BeCd3TeS3 (space group R3m) was studied in PBEsol+D3(BJ) (remark: doubtful), where its hole mass (harmonic mean over directions) equals 0.379 m_e.
Within r2SCAN meta-GGA, Li7O2Cl3 (space group I4/mmm) (remark: doubtful) is found to have a hole mass (harmonic mean over directions) of 1.710 m_e.
Pb2HgO2I2 (space group C2/m) was studied in DFT-LDA, where its hole mass (harmonic mean over directions) equals 0.756 m_e, its shear modulus (Hill average) equals 16.80 GPa, its Young's modulus (Hill average) equals 44.06 GPa and its Poisson's ratio (Hill average) equals 0.311.
NaLiV2S4 (space group P-3m1) was studied in r2SCAN meta-GGA, where its hole mass (harmonic mean over directions) equals 1.065 m_e.
CsNaGe2F6 (space group Pm) was studied in r2SCAN meta-GGA (remark: doubtful), where its hole mass (harmonic mean over directions) equals 1.935 m_e.
LiScBr4 (space group P2/m) was studied in TASK (remark: doubtful), where its hole mass (harmonic mean over directions) equals 1.544 m_e.
Within DFT-LDA, CsPbIrH6 (space group P3m1) is found to have a hole mass (harmonic mean over directions) of 1.330 m_e.
Within TASK, yttrium orthoaluminate (space group P21/m) is found to have a hole mass (harmonic mean over directions) of 1.984 m_e.
Within vdW-DF3-opt1, Cs3InCl6 (space group R-3) is found to have a hole mass (harmonic mean over directions) of 2.735 m_e.
Within DFT (PBEsol), La3BiO3 (space group C2/m) is found to have a hole mass (harmonic mean over directions) of 0.259 m_e.
Within DFT-LDA, YScAlN3 (space group P3m1) (uniaxial [0001] strain of +2%) (remark: doubtful: the gap is so narrow that the bands may be inverted) is found to have a hole mass (harmonic mean over directions) of 0.437 m_e.
Within mBEEF, BeZnTe2 (space group Cm) is found to have a hole mass (harmonic mean over directions) of 0.305 m_e.
Within HISS, MgBeCu2F8 (space group P-1) is found to have a hole mass (harmonic mean over directions) of 3.929 m_e, a shear modulus (Hill average) of 44.07 GPa, a Young's modulus (Hill average) of 111.9 GPa, a highest zone-centre vibration of the computed cell of 735.3 cm⁻¹, a largest spin moment on one atom of 0.871 μB and a Poisson's ratio (Hill average) of 0.270.
MgCdZnO3 (space group Cm) was studied in DFT (PBEsol) (remark: doubtful), where its hole mass (harmonic mean over directions) equals 0.539 m_e.
In5ScN6 (space group P31m) was studied in DFT (PBEsol) (remark: doubtful), where its hole mass (harmonic mean over directions) equals 0.358 m_e.
Na3LiCl4 (space group Imm2) was studied in r2SCAN meta-GGA, where its hole mass (harmonic mean over directions) equals 1.391 m_e, its highest zone-centre vibration of the computed cell equals 296.5 cm⁻¹ and its energy of mixing from LiCl and NaCl in the P63/mmc structure equals 17.55 meV/atom.
Within DFT (PBEsol), Cs2TaOI4Br (space group I4mm) (remark: doubtful) is found to have a hole mass (harmonic mean over directions) of 0.689 m_e.
In2AlPSb2 (space group Cm) was studied in LAK, where its hole mass (harmonic mean over directions) equals 0.163 m_e.
Within DFT-LDA, Li2SiSe3 (space group Imm2) is found to have a hole mass (harmonic mean over directions) of 0.798 m_e.
aluminum monoxycarbide (space group I-42d) was studied in vdW-DF3-opt1, where its hole mass (harmonic mean over directions) equals 1.293 m_e.
Ga3InS6 (space group R3) was studied in DFT (PBEsol), where its hole mass (harmonic mean over directions) equals 0.583 m_e, its shear modulus (Hill average) equals 28.69 GPa, its Young's modulus (Hill average) equals 77.75 GPa, its elastic constant C11 equals 145.1 GPa and its elastic constant C12 equals 81.98 GPa.
Rb4HI3 (space group Pm-3m) was studied in r2SCAN meta-GGA (remark: doubtful), where its hole mass (harmonic mean over directions) equals 6.270 m_e.
Within DFT (PBEsol), ScGe2SbSe4S (space group Cm) is found to have a hole mass (harmonic mean over directions) of 0.138 m_e and a highest zone-centre vibration of the computed cell of 280.4 cm⁻¹.
Within DFT (PBEsol), Ta4Rh4Ga2BiSb (space group I-4) is found to have a hole mass (harmonic mean over directions) of 0.569 m_e, a shear modulus (Hill average) of 69.54 GPa, a Young's modulus (Hill average) of 184.9 GPa, an elastic constant C11 of 257.9 GPa and an elastic constant C12 of 143.0 GPa.